Simulation summary

rhombohedral Ba2SrReO6 (R-3) by r²SCAN → effective density of valence states at 300 K 5.6e+20 per cm³, distance to the next valence band of its spin 2.58 eV, distance to the valence top of the other spin 2.58 eV
MgGa2VO6 (P1) by r2SCAN+U → electron mass (at 16° from a) 2.4 m_e, electron mass (at 9° from [1−1−1]) 5.2 m_e, electron mass (at 19° from the normal to the ac plane) 22 m_e
monoclinic V10Mn (C2/m) by r²SCAN → electrons per atom (filled shells, V 3d) 4.0, band centre from the Fermi level (filled shells, V 3d) -1.43 eV, electrons per atom (filled shells, Mn 3d) 5.8, band centre from the Fermi level (filled shells, Mn 3d) -2.10 eV
Cu2NiAsO6 (C2/c) by r2SCAN+U → mean Bader basin volume (Cu) 9.8 Å³, mean Bader basin volume (Ni) 7.3 Å³, mean Bader basin volume (As) 6.2 Å³, mean Bader basin volume (O) 11.0 Å³